Computed values

At the mBEEF level, a (110)-oriented film of Sc₂PtPd (around 9 angstroms thick, outermost palladium swapped out for ruthenium) (remark: doubtful) shows an average DOS within approximately ±0.2 eV of the Fermi level of 0.577 states/eV per atom.
According to DFT-r2SCAN, the orthorhombic Ti₂Ta₂Zn(010) surface in Fmmm (6.5 Å slab) has an average DOS within approximately ±0.2 eV of the Fermi level of 1.434 states/eV per atom.
At the DFT-r2SCAN level, the (010) surface of Fe5As in Cmmm (5.9 Å film) shows an average DOS within approximately ±0.2 eV of the Fermi level of 0.741 states/eV per atom, a spin polarization ratio near the Fermi energy of -35.96 % and a largest on-site spin moment of 3.135 Bohr magnetons.
At the DFT-PBEsol level, the tetragonal Ni₂AgAl₃(110) surface in P4/mmm (10.2 Å slab) (remark: doubtful) shows an average DOS within approximately ±0.2 eV of the Fermi level of 0.404 states/eV per atom.
According to r2SCAN+D4, tetragonal LaAg₂Al₂ in I4/mmm has an average DOS within approximately ±0.2 eV of the Fermi level of 0.554 states/eV per atom.
According to DFT-r2SCAN, the tetragonal TiMnAl₂(110) surface in P4/mmm (3.9 Å slab) has an average DOS within approximately ±0.2 eV of the Fermi level of 0.479 states/eV per atom, a spin polarization ratio near the Fermi energy of -24.53 % and a largest on-site spin moment of 3.994 Bohr magnetons.
According to DFT-r2SCAN, monoclinic La₃Pt₂Si₄ in C2/m has an average DOS within approximately ±0.2 eV of the Fermi level of 0.502 states/eV per atom.
According to DFT-HSE06, the tetragonal Ni₇GaAs₂(100) surface in I4/mmm (7.2 Å slab) (remark: doubtful: the cells may differ in a second way, such as a distortion that only some of them made, so their differences needn't come from the stated change) has an average DOS within approximately ±0.2 eV of the Fermi level of 0.429 states/eV per atom.
According to DFT-HSE06, tetragonal CaCo₂P₂ in P4/nmm has an average DOS within approximately ±0.2 eV of the Fermi level of 0.280 states/eV per atom.
At the DFT-PBEsol level, the tetragonal Ru₃GeSi₂(110) surface in P4/mmm (4.2 Å slab) shows an average DOS within approximately ±0.2 eV of the Fermi level of 0.847 states/eV per atom.
According to DFT-r2SCAN, the monoclinic PdAu₃Sn₆(001) surface in P2₁/c (4.8 Å slab) has an average DOS within approximately ±0.2 eV of the Fermi level of 0.404 states/eV per atom.
According to DFT (LDA), CaLa2O2 in I4/mmm has an average DOS within approximately ±0.2 eV of the Fermi level of 1.091 states/eV per atom, a Hill shear modulus of 17.79 GPa, a modulus of elasticity (Hill average) of 44.98 GPa, a C11 of 85.08 GPa, a C12 of 14.36 GPa and a C13 of 20.10 GPa.